Calculated properties

## SiO2(101) (α-cristobalite, 4.9 single silanols/nm²), band of the O-H stretch of weakly hydrogen-bonded OH bonded to La and Si (mixed with the O-H stretch of weakly hydrogen-bonded OH bonded to Si; one mode per cell) at the reacting site after the step La-O-H* + Hf(NMe2)4 → La-O-Hf(NMe2)3* + HNMe2 (earlier: LaCp3 binds at O-H and loses Cp as CpH, then H2O replaces the grafted group's Cp with OH, releasing CpH (twice)), 1.6 nm² cell
r2SCAN+rVV10 results
remark: other bonds also changed, which the equation doesn't show; the product may have lower forms
mean bond distance of the stretching bonds: 0.970 angstrom
interatomic force constant along the bond axis, from the Cartesian Hessian: 46.7 eV/Å²
participation of the named motion in the band: 79 %
H···O hydrogen bond distance: 2.43 angstrom